1. NH3 adsorbed on the clean Ru(10-10) surface, adsorbed without dissociation, 1.09/nm²: r²SCAN+rVV10 shortest N_ads–Ru_surf bond distance 2.18 angstrom, maximum change in N–H bond length upon adsorption 0.002 angstrom
2. Ti impurity replacing Hf at the 180° DW on (010) in the polar o-phase (Pca2_1) of HfO2, locally Pbca boundary, tetragonal motif reversed, polar layers not offset, defect with charge 0 at (0, 0, 0) in the paraelectric parent cell, 53 Å² of boundary per defect, boundary motion via O ions crossing the metal-atom plane: PBEsol on r²SCAN+rVV10 geometries (remark: not checked against measurements) energy barrier for the DW to step through the point defect, easy direction of motion 0.694 eV, harder-direction activation barrier for a domain-wall step across the defect 0.713 eV, largest overall uphill energy for the domain wall to get past the defect, easier of the two directions 0.850 eV, overall DW propagation barrier across the defect site (harder direction) 0.850 eV, barrier to domain-wall motion in the defect-free reference, same wall area 0.806 eV
3. H migration (outward) at NiSi2(111) (Si termination), H coverage 9.8 nm⁻² (5 per cell), least strongly bound atom, lowest-energy site at depth 2.58–5.16 Å → lowest-energy subsurface site at depth ≤ 2.58 Å, others stay on the surface: RPBE on rescaled rev-vdW-DF2 geometries (remark: not checked against measurements) E_a (overall, without ZPE) 0.00 eV
4. interstitial N at the tetragonal WSi2(110)/Ti-terminated TiN(111) interface, most energetically favourable site, 1 impurity atom per 0.71 nm², cell matching 4:9, misorientation 0.2°, strain on TiN 1.2%/0.4%: r2SCAN meta-GGA (remark: an idealized interface, with no sites tried inside the TiN) minimum N-Si distance from the solute 1.75 angstrom, minimum N-Ti distance from the solute 1.98 angstrom, minimum N-W distance from the solute 2.17 angstrom, Bader charge of the N solute -1.99 e, site volume of the N solute from Voronoi tessellation 9.1 Å^3
5. pristine AlN(10-10), Cl atom (bonded to Mo) of intact adsorbed MoO2Cl2, adsorbate coverage of 1.08 per nm²: HSE06 ΔSCF on r²SCAN+rVV10 geometries (remark: not checked against measurements; partly dissociated, with a bond stretched by over 18%; at best metastable, as a reacted form is lower; less sure, as electrons probably drifted into a level that the hole pulls down) Cl 2p3/2 binding energy minus that of Cl bonded to Mo in gaseous MoO2Cl2 -2.39 eV
6. alpha-quartz SiO2 [P3221], B on Si's site next to C on O's site, charge -1, spin 1, about C1 symmetry: PBEsol on HSE06 geometries (remark: such values missed their lab check; not corrected for spin contamination; values under 150 MHz may be the supercell's) spin-spin contribution to the zero-field splitting D 20998 MHz, absolute value of the rhombic ZFS parameter E (spin-spin part) 121 MHz
7. HNMe2 adsorbed on a free monolayer of MoS2, adsorbed without dissociation, 0.72/nm²: r²SCAN+rVV10 shortest nonbonded N···S distance between adsorbate N and surface S 3.15 angstrom
8. the reaction CH2OH* → HCHO* + H* on Al/Ni-terminated NiAl(110): rev-vdW-DF2 (remark: not checked against measurements) surface reaction energy ΔE, each adsorbate in its own cell -0.48 eV
9. (0001)-oriented β-Si3N4 with 6.0 NH2 and 6.0 NH surface species per nm², band of the N-H stretch of weakly hydrogen-bonded NH bonded to two Si (2 modes per cell) at the reacting site before the step N-H* + Si(nPr)Cl3 → N-Si(nPr)Cl2* + HCl, 1.5 nm² surface cell: r²SCAN+rVV10 (remark: not checked against measurements) IR intensity per cell from the dynamic dipole normal to the surface 22 km/mol
10. bare copper(111), reaction Si(nBu)(OH)3 → Si(nBu)(OH)2* + OH* (Si(nBu)(OH)3 = butyltrihydroxysilane), 0.88 nm² slab cell, gas phase at 10 Pa: transition-state theory on rev-vdW-DF2//r²SCAN+rVV10 (remark: this method missed its lab check on sticking probabilities; crowded by its periodic images; with estimated vibrations) log10 of the surface reaction rate constant relative to the adsorbed state, k in s⁻¹, T = 250 °C 0.3
11. hexagonal 2H-WS2 (P63/mmc) with S sites 2.08% occupied by N (7.7×10²⁰ dopants/cm³), bulk layered compound, periodic impurities in the neutral charge state, lattice vectors from r2SCAN+rVV10 before doping, SOC off: LAK on r²SCAN+rVV10 geometries (remark: not checked against measurements) conduction band edge shift ΔE_c on doping (lowest split level) 0.023 eV, spectral weight carried by the lowest level arising from the conduction-band-edge splitting 49 %, ΔE_C on doping, 2nd-lowest sublevel of the split edge 0.072 eV, spectral weight of the second-lowest level formed by splitting of the conduction band edge E_c 31 %, energy shift due to doping of the third-lowest-lying level of the split conduction band bottom 0.191 eV, spectral weight of the third-lowest level into which the conduction band edge splits 15 %
12. SiH3CH3* → CH3* + SiH3* step on the Si-terminated IrSi(011) surface, indexed with b < a < c: optB88-vdW//rev-vdW-DF2 (remark: the same calculation in rev-vdW-DF2 missed its lab check; it probably has a faster way to split; further bonds break past the saddle) barrier height from the adsorbed reactant to the transition state 1.61 eV, energy of the activated complex relative to the reactant in the gas phase 1.20 eV
13. a-HfO2 slab with 6.7 surface OH per nm², reaction O-H* + HfCp(NMe2)3 → O-Hf(C5H5)(NMe2)2* + HNMe2 (HfCp(NMe2)3 = (cyclopentadienyl)tris(dimethylamido)hafnium) at a full inhibitor layer of butylamine (bound by BuNH2 + OH* → C4H10N* + H2O; 4.2 per nm²), surface cell area 1.19 nm²: ωB97M-V//r²SCAN+rVV10 (remark: not checked against measurements; a surface atom is drawn up, over an unknown barrier; one patch of a glass that a learned potential made; the separated products may be too high) E(separated products) − E(separated reactants) 1.58 eV
14. α-beryllium monoxide, Ga incorporated on the Be sublattice: HSE06 hybrid DFT (remark: the host's gap may be too narrow; this method missed its lab check) (+/-) defect level above the top of the valence band 7.00 eV, (+/-) defect level below the bottom of the conduction band 2.56 eV, (-/3-) defect level above the top of the valence band 8.69 eV, (-/3-) defect level below the bottom of the conduction band 0.87 eV
15. near-surface C out-diffusion in tetragonal WSi2(112) (Si-terminated), from the preferred subsurface site in the top 2.15 Å to the preferred adsorption site, at 1.2 C atoms per nm²: RPBE on rescaled rev-vdW-DF2 geometries (remark: not checked against measurements; a lower route may have been missed) E_a (overall, without ZPE) 0.39 eV
16. amorphous silicon oxycarbide with 9% C and no H (modelled as Si42C10O64), reaction Si-C + HF → Si-F + H-C of one molecule with one Si-C bond, at one 1.89 Å bond picked as typical, with the attacked Si bonded to 3 O and 1 C, and the leaving C to 4 Si at angles of 107°, 114° and 117° to the bond: transition-state theory on r²SCAN+rVV10 (remark: not checked against measurements; the glass is a bond-switching model; may be several orders of magnitude too high; no tunnelling or back reaction) base-10 logarithm of the unimolecular rate constant in s⁻¹ for reaction of the pre-reactive complex at 25 °C -24.9, log10 of the number of reactions per bond per second at 25 °C when equilibrated with the gas at 1 bar -25.5
17. tetragonal (P42/nmc) Hf0.5Zr0.5O2 with Nb on 12.5% of the cation sites and N on 6.25% of the anion sites, stress-free, one quasi-random Hf14Zr14Nb4O60N4 cell: HSE06 hybrid DFT (remark: not checked against measurements; the tetragonal cell is distorted, and is tetragonal only on average) calculated energy gap (counting any defect levels) 4.57 eV
18. diamond-cubic Ge [Fd-3m], S on Ge's site, neutral, 1e20 defects/cm³: PBEsol (partly with r²SCAN force constants) + T-matrix and Boltzmann transport (remark: the same calculation in r2SCAN missed its lab check; rough, as its electronic state depends on the k-points; the host's gap nearly or wholly closes in this functional; the force constants are rough) mean phonon-defect scattering rate at 0.5 THz (mass perturbation only) 0.0043 ns⁻¹, mean phonon-defect scattering rate at 1 THz (mass perturbation only) 0.074 ns⁻¹, mean phonon-defect scattering rate at 1.5 THz (mass perturbation only) 0.54 ns⁻¹, mean phonon-defect scattering rate at 2 THz (mass perturbation only) 3.6 ns⁻¹, mean phonon-defect scattering rate at 3 THz (mass perturbation only) 16 ns⁻¹, mean phonon-defect scattering rate at 4 THz (mass perturbation only) 3.3 ns⁻¹
19. an extra Ru atom in phosphosilicate glass with one P to eight Si, charge +1, mean over cells: HSE06 on r²SCAN geometries (remark: not checked against measurements; the glass is a bond-switching model) E_m for migration 10 Å away from the lowest-energy site 1.03 eV
20. amorphous oxide with a metal composition of In:Ga:Zn = 3:1:1, In atom (neighbours O at 2.03, 2.03, 2.14, 2.23 and 2.23 Å; nearest metal Ga at 3.05 Å; 2.49 Å from the defect) at an O vacancy (charge +2; the missing O was bonded to 2 In and 2 Zn; nearest metals Zn at 2.2 Å, In at 2.4 Å, In at 2.5 Å, Zn at 2.7 Å and Ga at 3.4 Å): HSE06 on r²SCAN geometries (remark: such values missed their lab check, which had only other elements; a learned potential made the glass) quadrupole coupling constant C_Q of ¹¹⁵In -326 MHz, quadrupolar asymmetry 0.24
21. second intermediate in the aqueous cleavage of the P-O bond of PO(OH)2-OSi(OH)3 (a cluster model of phosphosilicate glass) by water, 3 further explicit waters, in pure water, associative path; at this point: adduct: B3LYP-D4/C-PCM P-O bond distance (bond to the leaving group) 1.702 angstrom
22. an isolated pair of neutral Mn and Zr atoms, lowest electronic state found, relative to the separate atoms: scalar-relativistic LDA (remark: not checked against measurements) interatomic potential energy U(r) at r = 0.25 Å 10218.3 eV, interatomic potential energy U(r) at r = 0.3 Å 6762.4 eV, interatomic potential energy U(r) at r = 0.35 Å 4489.3 eV, interatomic potential energy U(r) at r = 0.4 Å 3109.5 eV, interatomic potential energy U(r) at r = 0.45 Å 2230.7 eV, interatomic potential energy U(r) at r = 0.5 Å 1630.8 eV
23. TS of the ligand exchange RhCl(PF3)2(g) + Zn(C2H5)2(g) → Rh(C2H5)(PF3)2(g) + Zn(C2H5)Cl(g), singlet pathway: ωB97X-D3(BJ) imaginary frequency magnitude 36 cm-1, rhodium–carbon interatomic distance for the additional bond joining the reactants 2.53 angstrom, Rh-C Mayer bond order (extra bond between the reactants) 0.24, rhodium–hydrogen interatomic distance for the additional bond joining the reactants 1.96 angstrom, Rh-H Mayer bond order (extra bond between the reactants) 0.17, overall charge on the first reactant's atoms by Hirshfeld (stockholder) partitioning 0.07 e
24. amorphous oxide with a metal composition of In:Ga:Zn = 3:1:2, In atom (bonded to 6 O at 2.13 to 2.35 Å), quenched structure 2, no defects: r2SCAN meta-GGA (remark: such values missed their lab check, which had only other elements; a learned potential made the glass) quadrupole coupling constant C_Q of ¹¹⁵In -143 MHz, quadrupolar asymmetry 0.41
25. amorphous InGaZnO4 (a-InGaZnO4), O atom (bonded to 2 In, 1 Ga and 1 Zn; 3.27 Å from the defect) at an O vacancy (charge +2; the missing O was bonded to 3 In and 1 Ga; nearest metals In at 2.1 Å, Ga at 2.3 Å, In at 2.5 Å, In at 3.0 Å and Ga at 3.3 Å): r2SCAN meta-GGA (remark: such values missed their lab check; a learned potential made the glass; includes a lasting rearrangement of the glass) ¹⁷O QCC (C_Q) 1.34 MHz, quadrupolar asymmetry 0.88
26. bare C54-TiSi2(001) slab, reaction Hf(NMe2)4 → Hf(NMe2)3* + NMe2* (Hf(NMe2)4 = tetrakis(dimethylamido)hafnium) at a full inhibitor layer of aniline (bound by aniline → C6H6N* + H*; 4.5 per nm²), 1.57 nm² slab cell, gas phase at 10 Pa: transition-state theory on r²SCAN+rVV10 (remark: not checked against measurements; from a constrained structure, not a true saddle; other bonds change too; the final products' energy is unknown; the slab has a lower form; with estimated vibrations) log10(r_net / s⁻¹) per site at 150 °C, competing reactions neglected -56.7, log10(r_net / s⁻¹) per site at 250 °C, competing reactions neglected -47.3, log10(r_net / s⁻¹) per site at 350 °C, competing reactions neglected -40.8
27. dissociative electron capture by gaseous MoS3 to give MoS2 + S⁻: CCSD(T)//ωB97X-D3(BJ) (remark: not checked against measurements; some of this molecule's thresholds have a large triples correction) 0 K thermochemical limit for the reaction 2.30 eV
28. perovskite-phase CaHfO3, Pnma (No. 62), zero-stress lattice, pseudocubic setting a ≤ b ≤ c, mechanically clamped single domain at 0 K: DFT-LDA (remark: not checked against measurements) large-signal permittivity along a over ±1 MV/cm 38.3, induced dipole moment per unit volume along a at 1 MV/cm 3.31 μC/cm2, energy storage density at 1 MV/cm along the a axis 1.65 J/cm³
29. lithium metatantalate (LiTaO3) [R3c], isostructural with LiNbO3, stretched biaxially to equal strains in the (10-10) plane, thickness free to change: r2SCAN meta-GGA (remark: past the first instability in r2SCAN) stiffness of the softest long-wavelength acoustic mode at 6% biaxial strain -3.6 GPa, stiffness of the softest long-wavelength acoustic mode at 8% biaxial strain -29.5 GPa
30. bond-breaking step that turns adsorbed Al(CH3)Br into adsorbed Al(CH3) plus bromine adatom on Al/Sc-terminated Al3Sc(111): optB88-vdW//rev-vdW-DF2 (remark: the same calculation in rev-vdW-DF2 missed its lab check) barrier height from the adsorbed reactant to the transition state 0.15 eV
31. Si52N56H16 supercell representing Si-rich amorphous SiN:H with 13 at% H, reaction Si-N + H2O → Si-OH + H-N of one molecule with one Si-N bond, at one 1.73 Å bond picked as typical, with the attacked Si bonded to 1 H, 2 N and 1 Si, and the leaving N to 3 Si at angles of 108° and 127° to the bond: PBE0-D3(BJ) on r²SCAN+rVV10 geometries (remark: the same calculation in r2SCAN+rVV10 missed its lab check on reaction energies; the glass is a bond-switching model; the attacked bond doesn't fully break) reaction energy ΔE referenced to the isolated molecule and the bare glass, negative if favorable 0.46 eV
32. oxygen vacancy in amorphous indium–gallium oxide (In:Ga atomic ratio 1:1), N = 180 atoms, sample 5: r²SCAN + transition-state theory (remark: a learned potential made the glass; not checked against measurements) log₁₀(D / cm² s⁻¹) in charge state +2 at 100 °C -16.4, log₁₀(D / cm² s⁻¹) in charge state +2 at 200 °C -13.4, log₁₀(D / cm² s⁻¹) in charge state +2 at 300 °C -11.4, log₁₀(D / cm² s⁻¹) in charge state +2 at 400 °C -10.1